{"compound": "Sn3Si3N8", "space_group": "P-6, #174", "system": "neutral N monovacancy (V_N) (next to 2 Si), 28-atom supercell, elemental reference states", "method": "MACE-MPA-0 (machine-learned potential)", "remark": "doubtful: the cell's symmetry or starting geometry may have kept it from a lower structure", "defect formation energy [eV]": 2.47}
{"compound": "LiNiAl2", "space_group": "Fm-3m, #225", "system": "neutral Ni monovacancy (V_Ni), 32-atom supercell, elemental reference states", "method": "AM05", "remark": "doubtful: it includes the strain energy of another functional's geometry", "defect formation energy [eV]": 2.71}
{"compound": "B1 gallium(III) nitride", "system": "neutral interstitial N (N_i), gallium-rich, 32 atoms/cell", "method": "LDA", "remark": "doubtful: it includes the strain energy of another functional's geometry", "defect formation energy [eV]": 2.45}
{"compound": "Ge2Si3C3Sn2", "space_group": "Cm, #8", "system": "neutral Ge monovacancy (V_Ge) (3-fold site), 30-atom supercell, elemental reference states", "method": "PET-OMAD-S (machine-learned potential)", "defect formation energy [eV]": 0.95}
{"compound": "Hf3CN2", "space_group": "P21/m, #11", "system": "neutral interstitial C (C_i), 24-atom supercell, elemental reference states", "method": "GGA-PBEsol", "defect formation energy [eV]": 4.56}
{"compound": "TaWSi2C4", "space_group": "P3m1", "system": "neutral Ta vacancy, 32-atom cell, from the pure elements", "method": "GGA-PBE", "defect formation energy [eV]": 3.53}
{"compound": "K2TaNbO6", "space_group": "Pm, #6", "system": "neutral O monovacancy (V_O) (site 1 of 5), 30-atom supercell, elemental reference states", "method": "SevenNet-l3i5 (machine-learned potential)", "defect formation energy [eV]": 5.08}
{"compound": "Hg6Se5Te", "space_group": "P3m1, #156", "system": "neutral Hg monovacancy (V_Hg) (site 5 of 6), 36-atom supercell, elemental reference states", "method": "GGA-PBE", "defect formation energy [eV]": 2.00}
{"compound": "In2GaAlN4", "space_group": "Cm, #8", "system": "neutral antisite In on the Ga sublattice (In_Ga) (site 1 of 2), 32-atom supercell, elemental reference states", "method": "PBE+D3", "remark": "doubtful: it includes the strain energy of another functional's geometry", "defect formation energy [eV]": 0.77}
{"compound": "indium gallium zinc oxide (InGaZnO4)", "space_group": "R3m, #160", "system": "neutral antisite Ga on the Zn sublattice (Ga_Zn), 28-atom supercell, elemental reference states", "method": "PET-OMat-S (machine-learned potential)", "defect formation energy [eV]": -0.21}
{"compound": "HfTiS2Se2", "space_group": "P2/m, #10", "system": "neutral interstitial Ti (Ti_i), 24-atom supercell, elemental reference states", "method": "PBE+D3(BJ)", "defect formation energy [eV]": -2.04}
{"compound": "InAlPAs", "space_group": "P3m1, #156", "system": "neutral In monovacancy (V_In), 36-atom supercell, elemental reference states", "method": "r²SCAN", "remark": "doubtful", "defect formation energy [eV]": 3.21}